Task: estimate the HSE06 on r2SCAN geometries result for the 4H polytype of SiC (P6₃mc) with boron substituted for 2.08% of its silicon atoms (1.0×10²¹ dopants per cm³) (charge-neutral periodic doping, hexagonal site bonded to 4 carbon atoms, cell fixed to the undoped r2SCAN lattice, dopant site symmetry 3m, no spin-orbit interaction) (remark: not checked against measurements; another form is close in energy, and other methods may prefer it).
Answer: shift with doping of the lowest-lying state of the split conduction band minimum (CBM) 0.078 eV, lowest-sublevel spectral weight of the split conduction band minimum (CBM) 91 %, shift with doping of the next-to-lowest level of the split conduction band minimum (CBM) 0.240 eV and spectral weight of the second-lowest level of the split conduction band edge 8 %

Q: What does HSE06 on r2SCAN geometries give for R3m InGaZnO4 with 11.1% of the In atoms replaced by Ti (1.4×10²¹ cm⁻³) (gallium and zinc occupying different crystal layers, neutral dopant superlattice, r2SCAN cell parameters of the undoped host, SOC excluded) (remark: not checked against measurements; the conduction band edge is ill-defined)?
A: The shift ΔE of the lowest CBM-derived majority-spin level upon doping is -0.131 eV, the majority-spin spectral weight of the lowest CBM sublevel is 22 %, the majority-spin energy shift due to doping of the second-lowest-lying level of the split conduction band bottom is 0.188 eV and the spectral weight of the second-lowest level into which the conduction band edge splits (majority spin) is 76 %.

Q: What does r²SCAN give for zinc-blende SiC (3C, F-43m) containing 7.6×10²⁰ Sn atoms/cm³ in place of 1.56% of the C atoms (periodic neutral impurities, r2SCAN lattice of the undoped host, spin-orbit coupling neglected) (remark: not checked against measurements)?
A: The shift with doping of the lowest-lying state of the split conduction band minimum (CBM) is -0.165 eV, the lowest-sublevel spectral weight of the split conduction band minimum (CBM) is 32 %, the shift with doping of the next-to-lowest level of the split conduction band minimum (CBM) is 0.051 eV and the spectral weight of the second-lowest level of the split conduction band edge is 65 %.

Task: estimate the HSE06 on r2SCAN geometries result for 4H-SiC (P63mc) with N on 2.08% of the Si sites (1.0×10²¹ cm⁻³) (periodic array of neutral dopants, site beside 4 C (hexagonal), at the undoped r2SCAN lattice, site symmetry 3m, no spin-orbit coupling) (remark: not checked against measurements; another form is close in energy, and other methods may prefer it).
Answer: shift ΔE of the lowest CBM-derived majority-spin level upon doping -0.058 eV, majority-spin spectral weight of the lowest CBM sublevel 25 %, majority-spin energy shift due to doping of the second-lowest-lying level of the split conduction band bottom 0.087 eV and spectral weight of the second-lowest level into which the conduction band edge splits (majority spin) 65 %

Q: What does r²SCAN give for the F-43m InP host with germanium incorporated at 3.12% of the indium lattice positions (6.1×10²⁰ cm⁻³) (periodically repeated neutral impurity, at the pure host's r2SCAN+rVV10 lattice constants, SOC not included) (remark: not checked against measurements; its carriers are neither clearly free nor bound; the conduction band edge is ill-defined)?
A: The shift with doping of the lowest-lying state of the split conduction band minimum (CBM) is -0.228 eV, the lowest-sublevel spectral weight of the split conduction band minimum (CBM) is 74 %, the shift with doping of the next-to-lowest level of the split conduction band minimum (CBM) is 0.358 eV and the spectral weight of the second-lowest level of the split conduction band edge is 24 %.

Q: What does TASK on r2SCAN geometries give for Sb-doped 4H-SiC (P6₃mc, 1.56% of C sites substituted, 7.6×10²⁰ cm⁻³) (charge-neutral periodic doping, hexagonal site bonded to 4 silicon atoms, cell fixed to the undoped r2SCAN lattice, dopant site symmetry 3m, no spin-orbit interaction) (remark: not checked against measurements; another form is close in energy, and other methods may prefer it)?
A: The shift with doping of the lowest-lying state of the split conduction band minimum (CBM) is -0.430 eV, the lowest-sublevel spectral weight of the split conduction band minimum (CBM) is 25 %, the shift with doping of the next-to-lowest level of the split conduction band minimum (CBM) is 0.004 eV and the spectral weight of the second-lowest level of the split conduction band edge is 72 %.

Q: What does HSE06 on r2SCAN geometries give for the 4H polytype of SiC (P6₃mc) with aluminum substituted for 2.78% of its silicon atoms (1.3×10²¹ dopants per cm³) (charge-neutral periodic doping, hexagonal site bonded to 4 carbon atoms, cell fixed to the undoped r2SCAN lattice, dopant site symmetry 3m, no spin-orbit interaction) (remark: not checked against measurements; another form is close in energy, and other methods may prefer it)?
A: The shift with doping of the lowest-lying state of the split conduction band minimum (CBM) is 0.056 eV, the lowest-sublevel spectral weight of the split conduction band minimum (CBM) is 92 %, the shift with doping of the next-to-lowest level of the split conduction band minimum (CBM) is 0.226 eV and the spectral weight of the second-lowest level of the split conduction band edge is 7 %.

Q: What does LAK on r2SCAN geometries give for N-doped Ge (Fd-3m, 3.12 at.% substitutional N, 1.4×10²¹ cm⁻³) (periodically doped with neutral impurities, r2SCAN cell parameters from before doping, excluding SOC, CB edge read at the L point) (remark: not checked against measurements; the conduction band edge is ill-defined)?
A: The shift with doping of the lowest-lying state of the split conduction band minimum (CBM) is -1.031 eV, the lowest-sublevel spectral weight of the split conduction band minimum (CBM) is 16 %, the shift with doping of the next-to-lowest level of the split conduction band minimum (CBM) is -0.101 eV, the spectral weight of the second-lowest level of the split conduction band edge is 66 %, the ΔE on doping (3rd-lowest sublevel of the split CB edge) is 0.741 eV and the spectral weight of the third-lowest level into which the conduction band edge splits is 7 %.

Q: What does r²SCAN give for the 4H polytype of SiC (P6₃mc) with tellurium substituted for 2.78% of its carbon atoms (1.3×10²¹ dopants per cm³) (periodic array of neutral dopants, site beside 4 Si (hexagonal), at the undoped r2SCAN lattice, site symmetry m, no spin-orbit coupling) (remark: not checked against measurements; another form is close in energy, and other methods may prefer it; the conduction band edge is ill-defined)?
A: The shift with doping of the lowest-lying state of the split conduction band minimum (CBM) is -0.732 eV, the lowest-sublevel spectral weight of the split conduction band minimum (CBM) is 33 %, the shift with doping of the next-to-lowest level of the split conduction band minimum (CBM) is -0.079 eV, the spectral weight of the second-lowest level of the split conduction band edge is 47 %, the ΔE on doping (3rd-lowest sublevel of the split CB edge) is 0.414 eV and the spectral weight of the third-lowest level into which the conduction band edge splits is 10 %.

Task: estimate the LAK on r2SCAN geometries result for N-doped 3C-SiC (F-43m) with 3.12% of the C sites substituted (1.5×10²¹ cm⁻³) (periodic neutral impurities, r2SCAN lattice of the undoped host, spin-orbit coupling neglected) (remark: not checked against measurements).
Answer: shift with doping of the lowest-lying state of the split conduction band minimum (CBM) -0.224 eV, lowest-sublevel spectral weight of the split conduction band minimum (CBM) 33 %, shift with doping of the next-to-lowest level of the split conduction band minimum (CBM) -0.038 eV and spectral weight of the second-lowest level of the split conduction band edge 67 %

Task: estimate the LAK on r2SCAN geometries result for Si (Fd-3m) with Te on 0.463% of the Si sites (2.3×10²⁰ cm⁻³) (periodic array of neutral dopants, at the undoped r2SCAN lattice, no spin-orbit coupling) (remark: not checked against measurements; its carriers are neither clearly free nor bound; the conduction band edge is ill-defined).
Answer: shift ΔE of the lowest CBM-derived majority-spin level upon doping -0.153 eV, majority-spin spectral weight of the lowest CBM sublevel 33 %, majority-spin energy shift due to doping of the second-lowest-lying level of the split conduction band bottom -0.052 eV, spectral weight of the second-lowest level into which the conduction band edge splits (majority spin) 48 %, shift on doping of the third-lowest level into which the conduction band edge splits (majority spin) 0.200 eV and spectral weight of the third-lowest level into which the conduction band edge splits (majority spin) 17 %

Task: estimate the LAK on r2SCAN geometries result for SnO2 (P42/mnm) heavily doped with Bi to 1.1×10²¹ cm⁻³ (4.17% substitution of Sn) (periodic neutral impurities, r2SCAN lattice of the undoped host, spin-orbit coupling neglected) (remark: not checked against measurements; its carriers are neither clearly free nor bound; the conduction band edge is ill-defined).
Answer: shift ΔE of the lowest CBM-derived majority-spin level upon doping -1.093 eV, majority-spin spectral weight of the lowest CBM sublevel 46 %, majority-spin energy shift due to doping of the second-lowest-lying level of the split conduction band bottom 0.645 eV and spectral weight of the second-lowest level into which the conduction band edge splits (majority spin) 53 %